Simulation summary

Task: estimate the ωB97M-V//r2SCAN+rVV10 result for aniline adsorbed on aminated m-HfO2(001) with 3.8 bridging NH2/nm² and 3.8 bridging OH/nm² (1.06 nm² cell) (remark: not checked against measurements; the slab has a lower form).
Answer: adsorption energy for molecular (undissociated) adsorption, negative if favourable -1.11 eV

Q: What does rev-vdW-DF2//r2SCAN+rVV10 give for tricarbonyl(trimethylenemethane)ruthenium adsorbed on a full inhibitor layer of acetic acid (bound by AcOH + OH* → C2H3O2* + H2O; 5.6 per nm²), less one molecule per cell, on Cu2O(100) with 5.6 bridging OH per 100 Å² (model for the native oxide on copper) (1.43 nm² cell) (remark: not checked against measurements)?
A: The adsorption energy for molecular (undissociated) adsorption, negative if favourable is -0.56 eV.

Q: What does ωB97M(2)//PBE0-D3(BJ) give for the gas-phase reaction Hf(iBu)4 → HfH(iBu)3 + Me2C=CH2 (remark: not checked against measurements)?
A: The reaction enthalpy at 298 K is 119.6 kJ mol⁻¹.

Q: What does r2SCAN+rVV10//rev-vdW-DF2 give for the MoO dissociation step (MoO(a) → Mo(a) + O(a)) on Mo(110) with an existing carbon adlayer of 7.1 atoms/nm² (1.12 nm² cell) (remark: the same calculation in rev-vdW-DF2 missed its lab check on clean surfaces' barriers; the layer has a lower arrangement that the search missed; the surface itself rearranges; the layer rearranges into a higher form than its reference, and a lower one may exist; the search may have missed a lower arrangement of the layer; may include a further rebuilding of the surface; only an estimate, as no saddle converged)?
A: The ΔE_a,app (covered − clean), with gas-phase reference states is -1.10 eV.

Q: What does r2SCAN+rVV10 give for bis(ethylcyclopentadienyl)ruthenium adsorbed on a full inhibitor layer of acetylacetone (enol) (bound by Hacac → C5H7O2* + ½ H2; 2.7 per nm²) on pristine Cu(111) (1.48 nm² cell)?
A: The minimum Ru(molecule)–H(inhibitor) distance is 3.04 Å, the Δz of the precursor's Ru from the undisturbed layer's top heavy atom, positive above it is 3.3 Å and the q_Bader of the adsorbed molecule is 0.00 e.

Task: estimate the LDA on r2SCAN+rVV10 geometries result for w-CdSe with a 180° domain wall on (21-30) (an IDB* with a kink every 2½ cells, whose step moves those kinks) (remark: not checked against measurements).
Answer: wall energy 126.3 mJ/m² and DW migration barrier (whole wall, one step) 70.3 mJ/m²

Q: What does r2SCAN ΔSCF give for zirconium substituting for yttrium in bixbyite Y2O3 (charge +1, on the Y site with 6 O at 2.25 to 2.33 Å, atom: O with 1 Zr at 2.11 Å and 3 Y at 2.32 to 2.39 Å, 2.1 Å from the defect) (remark: such values missed their lab check)?
A: The O 1s core-level shift (CLS) referenced to the ideal bulk crystal is 0.60 eV, the initial-state O 1s binding-energy shift with respect to the pristine crystal is 0.68 eV and the final-state relaxation contribution to the O 1s BE shift from the perfect-lattice value is -0.08 eV.

Q: What does r2SCAN+rVV10 give for the rutile phase of TiO2 ((111) film strained 50% of the way to the lattice of SnO2, space group Cc, the ideal rutile cell's axes a ≤ b) (remark: this method missed its lab check; the cell is polar, so this may be a frozen ferroelectric's response; r2SCAN+rVV10 missed a lab check of how strain shifts anatase's soft mode; undoped rutile TiO2 comes out much too soft)?
A: The wavenumber of the soft transverse optical phonon polarised along a is 94 cm-1, the soft-mode frequency ω_s in the b direction is 94 cm-1, the polar soft-mode frequency ω_SM along c is 73 cm-1, the fractional soft-mode contribution to ε_ion along a is 0.22, the proportion of the ionic dielectric response along b arising from the soft phonon is 0.22 and the proportion of the ionic dielectric response along c arising from the soft phonon is 0.58.

Q: What does LAK ΔSCF on r2SCAN geometries give for an In atom (with a share of the trapped electrons; neighbours O at 2.08, 2.12 and 2.15 Å; nearest metal In at 2.96 Å; 5.43 Å from the defect) at interstitial H (charge -1; as a hydroxyl; nearest metals Ga at 2.5 Å, In at 2.6 Å, Zn at 2.8 Å, In at 3.0 Å and In at 3.1 Å) in amorphous InGaZnO4 with a low mass density of 5.24 g cm⁻³ (remark: not checked against measurements; a learned potential made the glass; metals trap two of the electrons, and in HSE06 such forms are almost never as stable as charge +1; without the cell's charged background, about 0.2 eV higher per unit of positive charge)?
A: The In 3d core-level binding energy shift relative to the In average in the defect-free film is -0.56 eV.

Q: What does scalar-relativistic r2SCAN give for a free pair of neutral bromine and zirconium atoms (lowest electronic state found, relative to the separate atoms) (remark: not checked against measurements; r2SCAN's free Zr atom has a configuration that isn't the lowest in CCSD(T))?
A: The interatomic potential energy U(r) at r = 1 Å is 180.6 eV, the interatomic potential energy U(r) at r = 1.1 Å is 120.7 eV, the interatomic potential energy U(r) at r = 1.2 Å is 80.88 eV, the interatomic potential energy U(r) at r = 1.3 Å is 53.73 eV, the interatomic potential energy U(r) at r = 1.4 Å is 34.99 eV and the interatomic potential energy U(r) at r = 1.5 Å is 22.11 eV.

Q: What does DFT (PBEsol) give for polar orthorhombic (Pca21) HfO2 with Y on 12.5% of the cation sites, Ti on 6.25% of the cation sites and compensating vacancies on 3.12% of the O sites (stress-free, one quasi-random Hf26Y4Ti2O62 cell, single domain, axis 1 the long one and 3 along the polarization as counted from fluorite) (remark: not checked against measurements; the polar phase is strongly distorted)?
A: The C11 is 352 GPa, the C22 is 382 GPa, the C33 is 384 GPa, the C23 is 129 GPa, the C13 is 111 GPa and the C12 is 143 GPa.

Task: estimate the scalar-relativistic Hartree-Fock result for a free pair of neutral lanthanum and iridium atoms (lowest electronic state found, head-on collision, by centre-of-mass energy) (remark: not checked against measurements).
Answer: internuclear separation at closest approach for E = 1000 eV 0.772 Å and internuclear separation at closest approach for E = 3000 eV 0.570 Å